| Formula | Space group | System | Theory | Remark | Result |
|---|---|---|---|---|---|
| ZrTiSe2H2Br2 | R3m | -2.25% biaxial strain in the (0001) plane | HSE06+D3 | - | volume per atom 17.3 Å3/atom |
| tetragonal Ag2Pd5Sb | #139 | - | PET-MAD-S 1.6 (machine-learned potential) | - | G_Hill 46.59 GPa; VRH Young's modulus 124.8 GPa; elastic stiffness c11 182.9 GPa; elastic stiffness c12 88.44 GPa; elastic stiffness c13 115.7 GPa; elastic stiffness c33 163.6 GPa |
| TaNbInC | P-3m1 | - | DFT-HSE06 | without LO-TO splitting | highest phonon wavenumber at q = 0 (without LO–TO splitting) 677 cm^-1 |
| Zn2HgN6F6 | C2/m | - | vdW-DF3-opt1 | doubtful: the cell isn't fully relaxed | ΔEf -1.20 eV per atom |
| rhombohedral Pd2Nb3Ti3 | #155 | - | PET-OMat-S (machine-learned potential) | - | compression modulus 152 GPa |
| La3LuRu4Sn2 | Amm2 | - | PET-OMat-S (machine-learned potential) | without LO-TO splitting | highest phonon wavenumber at q = 0 (without LO–TO splitting) 192 cm^-1 |
| tetragonal CoHf4Zr | #123 | ε_[001] = +1.2%, uniaxial | DFT-PBEsol | - | volume per atom 19.5 Å3/atom |
| tetragonal BeCN2 | #122 | - | DFT-r2SCAN | - | G_Hill 54.71 GPa; VRH Young's modulus 141.1 GPa; elastic stiffness c11 134.8 GPa; elastic stiffness c12 43.69 GPa; elastic stiffness c13 106.7 GPa |
| monoclinic Pb4Sc5 | #12 | - | DFT-PBEsol | - | ΔEf -0.44 eV per atom |
| rhombohedral RhKS2 | #160 | - | DFT-PBEsol | - | conduction-band effective mass 0.42 m0 |
| orthorhombic AuKS2 | #63 | - | DFT-r2SCAN | - | volume per atom 31.6 Å3/atom |
| tetragonal Ga4Mn2Sc | #139 | - | DFT-r2SCAN | - | volume per atom 15.6 Å3/atom |